Calculated properties

amorphous HfO$_2$ film on amorphous InGa$_3$Zn$_2$O$_8$, O atom (bonded to 1 H at 0.97 Å and 1 In at 2.09 Å with an angle of 106°; bonded to the added H; 2.6 Å into the amorphous InGa3Zn2O8 from the interface) at a Ga vacancy with added 3 H (charge 0; 2.5 Å into the amorphous InGa3Zn2O8 from the interface) in a stack / HSE06 ΔSCF (remark: atoms' shifts narrowly missed their lab check; one small model of the interface) / oxygen 1s binding energy minus its average over the interior of the amorphous InGa$_3$Zn$_2$O$_8$ lacking the defect 0.29 eV
chd adsorbed on Ir(111) precovered with 1.9 (MeCp) per nm², 1.61 nm² cell, chd: 1,3-cyclohexadiene / rev-vdW-DF2 / net Bader charge of the adsorbate -0.24 e / ΔΦ (after minus before adsorption) -0.30 eV / upper end of the adsorbate's harmonic vibrational spectrum 3027 cm⁻¹
antiparallel bilayer of CdI2-type ZnI2 midway between AbC AcB and AbC BaC stacking, stacking listed bottom to top, anions in uppercase / DFT-LDA (remark: not checked against measurements) / stacking energy with respect to AbC AcB 15.60 meV per unit cell / distance from the top atomic plane of the lower layer to the bottom atomic plane of the upper layer 3.505 Å
diffusion of the Cu vacancy along the coincidence interface of Al-terminated θ-CuAl2(001) with two sheets of graphene, 3:20 coincidence cell, 15° rotation, graphene strained 3.5% and -0.4% / RPBE+D4 (remark: the same calculation in r2SCAN missed its lab check; an idealized interface; its electronic state is unsure; its dispersion energy is unsure) / segregation energy relative to the same defect in bulk CuAl$_2$ (negative = favourable) -0.11 eV
HfSiO4 (I41/amd), F on O's site next to N on O's site, charge +1, spin 1/2, about Cs symmetry, nucleus: F with 1 Si at 1.66 Å and 2 Hf at 2.31 to 2.61 Å, part of the defect, 2.58 Å from the atom with the most spin / PBEsol on HSE06 geometries (remark: in a test radical the isotropic part was over 25% off the all-electron value) / isotropic part of the fluorine-19 hyperfine coupling -14.4 MHz / anisotropic hf coupling A$_{aniso}$ of ¹⁹F (A∥ = A$_{iso}$ + 2A_aniso) 2.05 MHz
hydroxylated ($\bar{1}$11) face of monoclinic-phase HfO$_2$ with singly coordinated OH at 2.3 nm⁻² and bridging OH at 2.3 nm⁻², band of the Ti-O stretch of O bonded to Hf and Ti (mixed with the bend of OH bonded to two Hf; one mode per cell) at the reacting site after the step O-H* + TiCl4 → O-TiCl3* + HCl, 1.3 nm² supercell / rev-vdW-DF2 (remark: the product may have lower forms) / avg. bond length (stretching bonds) 1.742 Å
GaSe monolayer supported on a polar α-In$_2$Se$_3$-like In$_2$Te$_3$ monolayer, 2×2 on √3×√3 R30°, polar layer lattice-matched by strain and polarized away from GaSe, contact on its octahedral side / rev-vdW-DF2 with spin-orbit coupling (remark: not checked against measurements) / CB offset of GaSe measured from the polar layer's CB edge 1.076 eV / conduction band minimum of GaSe relative to the vacuum level below the polar layer -3.109 eV
α-cristobalite SiO2(101) with 4.9 single silanols per nm², O atom (in C3H11AlNO3; bonded to O and Al; accepting an H bond from O) of the adsorbed product of the step O-AlH2(NMe3)* + O3 → O-AlH(NMe3)(OOOH)* (earlier: AlH3(NMe3) binds at O-H and loses H as H2), coverage 0.61 per nm² / HSE06 ΔSCF on r²SCAN+rVV10 geometries (remark: not checked against measurements; the product may have lower forms; less sure, as electrons probably drifted into a level that the hole pulls down) / O 1s BE shift (reference: O attached to O in O$_3$ vapor) -2.74 eV
elementary step cyclo[C(CH$_2$CH$_3$)CH$_2$CH$_2$CH$_2$CH]* → cyclo[C(CH$_2$CH$_3$)CH$_2$CH$_2$CHCH]* + H* on the Rh(100) surface / rev-vdW-DF2 (remark: this method missed its lab check) / activation barrier relative to the adsorbed reactant 0.28 eV / saddle-point energy with respect to the gaseous reactant -1.35 eV
gaseous ZrI, name: zirconium monoiodide / G0W0@ωB97X-D3(BJ)//ωB97X-D3(BJ) (remark: not checked against measurements; a ground state's spin is unsure) / binding energy of occupied level 7 counted down from the HOMO, degenerate levels counted once 35.5 eV / binding energy of occupied level 8 counted down from the HOMO, degenerate levels counted once 37.0 eV
gas-phase DEA channel TiCl$_4$(thf) + e⁻ → Cl⁻ + TiCl$_3$(thf), thf: tetrahydrofuran / ωB97M-V//ωB97X-D3(BJ) (remark: not checked against measurements) / thermodynamic energy threshold E$_{thr}$ at 0 K -0.73 eV
antipolar Pbca phase of Hf$_{0.5}$Zr$_{0.5}$O$_2$ with 6.25% cation-site La and 3.12% anion-site Cl substitution, 0 GPa, Hf$_{15}$Zr$_{15}$La$_2$O$_{62}$Cl$_2$ quasirandom supercell, single configuration / r²SCAN+rVV10 (remark: not checked against measurements) / calculated energy band gap (counting any defect levels) 4.11 eV
HfZrO4 (Pc), Pt on Hf's site, polar orthorhombic phase, Hf and Zr in alternate (001) planes, charge -1, spin 1/2, about C1 symmetry, nucleus: Pt with 5 O at 2.02 to 2.20 Å, part of the defect and with the most spin / PBEsol on HSE06 geometries / atomic spin population (Voronoi partitioning) 0.593 electrons
tetragonal Al1 In1 P2 (P$\bar{4}$m2), $\mathrm{Rh_{Al}}$ center / HSE06 hybrid DFT / nearest-neighbour Rh–P distance, charge state +2 2.27 Å / Rh displacement from the ideal lattice site, charge state +2 0.00 Å / nearest-neighbour Rh–P distance, charge state +1 2.30 Å / Rh displacement from the ideal lattice site, charge state +1 0.12 Å / nearest-neighbour Rh–P distance, charge state 0 2.30 Å / Rh displacement from the ideal lattice site, charge state 0 0.30 Å
gas-phase dissociation BMe3(NMe3) → BMe2(NMe3) + CH3 / CCSD(T)//ωB97X-D3(BJ) (remark: not checked against measurements) / BDE at 0 K 4.05 eV
wurtzite GaN (P6$_3$mc), nearest-neighbor $\mathrm{B_{Ga}}$–$\mathrm{F_{i}}$ pair, charge 0, C1 but nearly Cs symmetry, local vibrational mode: the 2nd highest of 7 / RPBE at r²SCAN's lattice / harmonic wavenumber 805 cm⁻¹
amorphous indium gallium zinc oxide with an atomic ratio of In:Ga:Zn = 2:1:3, O atom (bonded to 2 In and 2 Zn; to 3 In and 1 Zn without the defect; 2.03 Å from the defect) at an O vacancy (charge +2; the missing O was bonded to 1 In and 3 Zn; nearest metals Zn at 1.9 Å, Zn at 2.1 Å, In at 2.5 Å, Zn at 2.6 Å and Zn at 3.1 Å) / LAK on r²SCAN geometries (remark: such values missed their lab check; a learned potential made the glass; the sign means little, as η is near 1) / ¹⁷O QCC (C_Q) -1.97 MHz
Si$_{0.5}$Ge$_{0.5}$(100)-(2×1):H (one H per dimer atom), etch step (*Ge)(*Si)(*SiH)GeH + H2O(g) → (*Ge)(*Si)GeH(OH) + *SiH2 (H2O breaking the Ge-Si dimer bond), at the reacting Ge, whose initial neighbours H, Si, Si and Ge sit at 1.54, 2.40, 2.46 and 2.44 Å, with cleavage of the 2.46 Å bond, lateral cell area 1.22 nm² / r²SCAN+rVV10 (remark: one random arrangement of the alloy) / zero-point vibrational energy (ZPVE) correction to the barrier height from the adsorbed state -0.02 eV / zero-point energy correction to the TS energy with respect to the isolated reactants 0.03 eV / zero-point contribution to the adsorption energy of the reactant 0.05 eV / zero-point vibrational energy (ZPVE) contribution to the reaction energy from isolated reactants to product -0.02 eV
gaseous BBr2I, name: dibromoiodoborane / G0W0@ωB97X-D3(BJ)//ωB97X-D3(BJ) / binding energy of occupied level 7 counted down from the HOMO, degenerate levels counted once 16.6 eV
initially clean Cu(111) surface with O at a coverage of 4.6 × 10¹⁴ cm⁻², recoil ejection of Cu from the surface, Cu kicked along the outward surface normal with 6.947 eV, bonded by 9 Cu-Cu and 1 Cu-O bonds, 1.10 Å beneath the topmost atom, 0.66 nm² supercell, T = 0 K, single trajectory / r²SCAN molecular dynamics / ΔE$_{pot}$(t = 104.3 fs) 4.78 eV / ΔE$_{pot}$(t = 134.3 fs) 5.74 eV
clean (001) face of ZrO$_2$ in the monoclinic phase, etch step Cl2(g) → Cl (on 1 O and 2 Zr) + Cl (on 1 Zr) (Cl2 breaking its Cl-Cl bond), 1.07 nm² supercell / RPBE//r²SCAN+rVV10 (remark: not checked against measurements; the surface is metastable, as it has a lower form) / reactant adsorption energy (negative if bound) -0.09 eV
the aqueous cleavage of the In-O bond of In(OH)2(H2O)-OSi(OH)3 (a cluster model of a silicate of In) by HCl, 3 further explicit waters, etchant at 1 mol/L, its parts already together, a path on which the metal first binds the new group / ωB97M-V/SMD//B3LYP-D4 (remark: this method missed its lab check; the change with temperature is unreliable; the metal has fewer neighbors than in many solids, so may react far more easily than its film; the metal may hold too few waters; ωB97M-V's barriers on metals are below measured ones; forms with a further bridge, which can be much lower, were left out) / effective activation Gibbs energy at 80 °C (maximum rise above the lowest preceding minimum, reactants included) 32.7 kJ mol⁻¹ / log₁₀(k$_{TST}$/s⁻¹) per bond (80 °C, [preassociated etchant] = 1 M) 8.0
first intermediate in the aqueous cleavage of the Si-P bond of SiH2(OH)-PH2 (a cluster model of phosphorus-doped silicon) by OH⁻ with N(CH3)4⁺, 3 further explicit waters, etchant at 1 mol/L, its parts already together, associative path; at this point: adduct / ωB97M-V/SMD//B3LYP-D4 / WBI of the Si–P bond to the leaving group 0.65 / central Si atomic charge (IAO) 1.13 e / charge of the departing P atom in the intrinsic atomic orbital basis -0.41 e
bare Mo(110), one impact of a neutral 5 eV Cl atom, incident along the normal, on a line that passes 0.87 Å from Mo at the top and 0.84 Å from Mo 2.1 Å below the top, slab at 0 K, depths below the host's highest atom, negative above it / r²SCAN molecular dynamics (remark: one trajectory, not a mean) / projectile's kinetic energy 72.8 fs into the simulation 4.47 eV / projectile's kinetic energy 177 fs into the simulation 3.32 eV / projectile's kinetic energy 299.5 fs into the simulation 2.22 eV / projectile's kinetic energy 415.9 fs into the simulation 1.38 eV / projectile's kinetic energy 612.8 fs into the simulation 0.38 eV
gas-phase ligand exchange Sc(MeCp)3 + Al(CH3)3 → Sc(MeCp)2(CH3) + Al(MeCp)(CH3)2 / ωB97X-D3(BJ) / bond length r(Sc–C) (reactant 1, reacting bond) 2.50 Å / Mayer bond order of the reacting Sc-C bond in the first reactant 1.63 / Sc partial charge in the first reactant (Hirshfeld scheme) 0.42 e / length of the aluminum–carbon bond that reacts in the second reactant 1.96 Å / BO_Mayer(Al–C) of the reacting bond in reactant 2 1.05 / net atomic charge of Al in the second reactant from Hirshfeld analysis 0.59 e
Ge(110) capped by a monolayer of F, one on each topmost Ge, etch step (*Ge)GeF3 + F(g) → *Ge• + GeF4(g) (F• breaking the last Ge-Ge back bond; once the site has reacted with 2 F2), surface unit cell of 1.36 nm² / r²SCAN+rVV10 (remark: this method missed its lab check on barriers; no saddle was found; semilocal DFT tends to lower or remove radicals' barriers) / E$_a$ from the initial state of the path 0.00 eV
bixbyite In$_2$O$_3$ (Ia$\bar{3}$), nearest-neighbor $\mathrm{Ga_{In}}$–$\mathrm{W_{In}}$ pair, charge +3, on the In site with 6 O at 2.13 to 2.23 Å, atom: Ga with 5 O at 1.89 to 2.07 Å, part of the defect / r2SCAN meta-GGA / Ga Bader charge q (ground state) 1.93 e
I:CdSe in the wurtzite (P6₃mc) structure at [I] = 4.9×10²⁰ cm⁻³, i.e. 2.78% of the Se sites, periodically arranged neutral impurities, cell dimensions from r2SCAN+rVV10 for the undoped crystal, no spin-orbit interaction / r2SCAN meta-GGA (remark: not checked against measurements) / ΔE$_V$ on doping (host-core aligned) -0.027 eV / spectral weight P$_{Km}$(k) of the valence band edge state 96 % / I character of the VBM 0.6 % / CBM shift upon doping, with host-core alignment -0.020 eV / CBM spectral weight 99 % / proportion of the CBM wavefunction residing on I 0.7 %
amorphous InGaZnO$_4$ surface with 6.9 OH groups per nm², band of the symmetric C-H stretch of CH3 bonded to Si (2 modes per cell) at the reacting site before the step O-H* + O-SiMe2(NMe2)* → (O)2SiMe2* + HNMe2 (earlier: SiMe2(NMe2)2 binds at O-H and loses NMe2 as HNMe2), 1.2 nm² supercell / rev-vdW-DF2 (remark: such values missed their lab check in r2SCAN+rVV10; one small patch, and a learned potential made the glass) / mean harmonic wavenumber weighted by IR intensity 2922 cm⁻¹
bare β-Si3N4(0001), reaction SiH3* → SiH2* + H* (further dissociation; following SiH3(NiPr2) → SiH3* + NiPr2*; the grafted Si is bonded to one N of the surface), 1.50 nm² surface cell / r²SCAN+rVV10 / zero-point vibrational energy correction to the activation barrier 0.00 eV / zero-point correction to the reaction energy 0.03 eV
hydroxylated hexagonal La2O3(0001), with 10.0 OH per nm², surface O atom (bonded to H and 2 La, and to Al of the adsorbate; 0.2 Å above the adsorbate-free surface's top heavy atom) beside the adsorbed product of the step O-H* + AlCl3 → O-AlCl2* + HCl, coverage 0.83 per nm² / r²SCAN on r²SCAN+rVV10 geometries (remark: one of several forms of this termination; the surface is metastable, as it has a lower form; the product may have lower forms; a little less sure, as it converged slowly) / Q$_{Bader}$ of O (final state, incl. core-hole charge) -0.89 e
YAG (Y$_3$Al$_5$O$_{12}$), $\mathrm{Cr_{Y}}$ center / HSE06 hybrid DFT (remark: less sure for a partly filled d or f shell; the host's gap may be too narrow; this method missed its lab check) / E(+/0) - E$_{VBM}$ 1.20 eV / E$_{CBM}$ - E(+/0) 5.08 eV / E(0/-) - E$_{VBM}$ 3.84 eV / E$_{CBM}$ - E(0/-) 2.44 eV